Computed values

reaction Ru(CH3)Cp(CO)2(g) + 8 CH3CH(CH3)OH(g) → Ru(s) + 8 CH3C(CH2)OH(g) + 2 CO(g) + 6 CH4(g) / ωB97M(2) with measured sublimation enthalpies (remark: the same calculation in ωB97M-V missed its lab check) / Δ$_{r}$H(298 K): 4.39 eV
reaction Co(tmeda)Cl2(g) + 16/3 SiH2I2(g) → CoSi2(s) + tmeda(g) + 8/3 SiI4(g) + 2/3 SiHCl3(g) + 5 H2(g), tmeda: tetramethylethylenediamine / ωB97M(2) with measured sublimation enthalpies and rev-vdW-DF2's formation energy of the solid (remark: the same calculation in ωB97M-V missed its lab check) / Δ$_{r}$H(298 K): -1.77 eV
reaction Mo(CH2CHCH2)Cp(CO)2(g) + 18 H2O(g) → Mo(s) + 10 CO2(g) + 23 H2(g) / ωB97M-V with measured sublimation enthalpies (remark: this method missed its lab check) / Δ$_{r}$H(298 K): 5.88 eV
the reaction Ni(PF3)4(g) + 2 SiCl4(g) + 4 H2(g) → NiSi2(s) + 4 PF3(g) + 8 HCl(g) / CCSD(T) with measured sublimation enthalpies and rev-vdW-DF2's formation energy of the solid / Δ$_{r}$H(298 K): 6.53 eV
NbSi$_{2}$(s) formation via NbBr$_{5}$(g) + 13/4 SiH$_{3}$N(CH$_{3}$)$_{2}$(g) → NbSi$_{2}$(s) + 5/4 SiBr$_{4}$(g) + 13/4 CH$_{3}$NCH$_{2}$(g) + 13/2 H$_{2}$(g) / ωB97M(2) with measured sublimation enthalpies and rev-vdW-DF2's formation energy of the solid (remark: the same calculation in ωB97M-V missed its lab check) / Δ$_{r}$H(298 K): 1.68 eV
reaction 3 MoCl4(g) + SiHCl3(g) + 7 H2(g) → Mo3Si(s) + 15 HCl(g) / ωB97M-V with measured sublimation enthalpies and rev-vdW-DF2's formation energy of the solid (remark: this method missed its lab check) / Δ$_{r}$H(298 K): -0.71 eV
reaction Ir(CH2CHCHCH2)Cp(g) + 5/4 NH3(g) → Ir(s) + 3/4 CpH(g) + CH2CHCHCH2(g) + 5/4 HCN(g) + 3/2 H2(g) / ωB97M-V with measured sublimation enthalpies (remark: this method missed its lab check) / Δ$_{r}$H(298 K): 1.87 eV
reaction Rh(MeCp)(chd)(g) + 5/4 HCHO(g) → Rh(s) + 2 C6H6(g) + 5/4 CO(g) + 11/4 H2(g), chd: 1,3-cyclohexadiene / ωB97M-V with measured sublimation enthalpies (remark: this method missed its lab check) / Δ$_{r}$H(298 K): -0.81 eV